DFT results

compound & case & theory & remark & result \\
\hline
bare, unpassivated (110) GaAs & surface Ga atom (bonded to 3 As, and to F of the adsorbate; 0.2 Å below the adsorbate-free surface's top heavy atom) beside reacted XeF2 (split into Xe (with no bond to the surface), F (on Ga) and F (on As)), surface coverage 0.74 nm⁻² & HSE06 ΔSCF on r2SCAN+rVV10 geometries & its lab check passed, but had no case like this; other products may be lower & Ga 2p3/2 binding energy shift relative to the substrate peak -0.01 eV \\
bare, unpassivated (10-10) GaN & surface Ga atom (bonded to 3 N, and to F of the adsorbate; 0.1 Å below the adsorbate-free surface's top heavy atom; Ga-N 1.89 to 1.94 Å, Ga-adsorbate F 1.92 Å) beside intact adsorbed SiF4, surface coverage 1.01 nm⁻² & HSE06 ΔSCF on r2SCAN+rVV10 geometries & its lab check passed, but had no case like this; partly dissociated, with a bond stretched by over 18% & Ga 2p3/2 binding energy shift relative to the substrate peak 1.21 eV \\
bare β-Ga2O3(010) & surface Ga atom (bonded to 4 O; 0.7 Å below the adsorbate-free surface's top heavy atom) beside reacted AsH3 (split into AsH2 (on Ga) and H (on O)), coverage 0.73 per nm² & HSE06 ΔSCF on r2SCAN+rVV10 geometries & its lab check passed, but had no case like this; the surface is metastable, as it has a lower form; other products may be lower & Ga 2p3/2 binding energy shift relative to the substrate peak 0.96 eV \\
bare In0.5Ga0.5As(110) & surface Ga atom (bonded to 2 As, and to 2 F of the adsorbate; 0.2 Å below the adsorbate-free surface's top heavy atom) beside reacted ClF3 (split into Cl (on As and In), F (on Ga), F (on In) and F (on Ga and In)), coverage 0.69 per nm² & HSE06 ΔSCF on r2SCAN+rVV10 geometries & its lab check passed, but had no case like this; the alloy is an ordered stand-in; other products may be lower & Ga 2p3/2 binding energy shift relative to the substrate peak 0.08 eV \\
pristine platinum (111) substrate & Ga atom (in C2H5Ga; bonded to C, and to 3 Pt of the surface) of reacted GaEt3 (split into C2H5Ga (on Pt) and 2 × C2H5 (on Pt)), surface coverage 0.94 nm⁻² & PBEsol ΔSCF on r2SCAN+rVV10 geometries & not checked against measurements; other products may be lower & ΔBE(Ga 2p3/2) + Φ(adsorbate-free surface), relative to Ga coordinated to 3 C in gaseous GaEt3 -0.64 eV \\
bare Pd(111) & Ga atom (in CH3Ga; bonded to C, and to 3 Pd of the surface) of reacted GaMe3 (split into CH3Ga (on Pd) and 2 × CH3 (on Pd)), coverage 0.95 per nm² & r2SCAN ΔSCF on r2SCAN+rVV10 geometries & not checked against measurements; other products may be lower & work-function-corrected Ga 2p3/2 core-level shift relative to Ga bonded to 3 C in gaseous GaMe3 (adsorbate-free surface Φ added) -1.68 eV; initial-state part of the Ga 2p3/2 shift (relative to Ga bonded to 3 C in gaseous GaMe3, after adding the adsorbate-free surface's work function) 1.52 eV; final-state (screening) part of the Ga 2p3/2 shift (relative to Ga bonded to 3 C in gaseous GaMe3, after adding the adsorbate-free surface's work function) -3.20 eV \\
rutile SnO2(110) hydroxylated to 4.7 terminal OH and 4.7 bridging OH per nm² & Ga atom (in C2H5Ga; bonded to C, and to 4 O of the surface) of the adsorbed product of the step O-H* + O-GaEt2* → (O)2GaEt* + C2H6 (earlier: GaEt3 binds at O-H and loses Et as C2H6), surface coverage 0.78 nm⁻² & r2SCAN ΔSCF on r2SCAN+rVV10 geometries & not checked against measurements; the product may have lower forms & Ga 2p3/2 CLS relative to gas-phase GaEt3 reference (Ga bonded to 3 C) 0.26 eV; initial-state part of the Ga 2p3/2 shift (relative to Ga bonded to 3 C in gaseous GaEt3) 0.96 eV; final-state (screening) part of the Ga 2p3/2 shift (relative to Ga bonded to 3 C in gaseous GaEt3) -0.70 eV \\
amorphous InGaZnO4 with 6.9 OH groups/nm² & surface Ga atom (bonded to 3 O, and to N of the adsorbate; 1.5 Å below the adsorbate-free surface's top heavy atom) beside the adsorbed product of the step O-SnMe(NMe2)2* + H2O → O-SnMe(NMe2)(OH)* + HNMe2 (earlier: SnMe(NMe2)3 binds at O-H and loses NMe2 as HNMe2), surface coverage 0.86 nm⁻² & HSE06 ΔSCF on r2SCAN+rVV10 geometries & its lab check passed, but had no case like this; one small patch, and a learned potential made the glass; the surface is metastable, as it has a lower form; the product may have lower forms & Ga 2p3/2 binding energy shift relative to the substrate peak 0.58 eV \\
(101) face of alpha-cristobalite SiO2 carrying 4.9 hydroxyls per square nanometre as single silanols & Ga atom (in CH5GaN; bonded to N and C, and to 2 O of the surface) of the adsorbed product of the step O-GaMe2* + NH3 → O-GaMe(NH2)* + CH4 (earlier: GaMe3 binds at O-H and loses Me as CH4), surface coverage 0.61 nm⁻² & PBEsol ΔSCF on r2SCAN+rVV10 geometries & not checked against measurements; the product may have lower forms & Ga 2p3/2 binding energy minus that of Ga bonded to 3 C in gaseous trimethylgallium 0.44 eV \\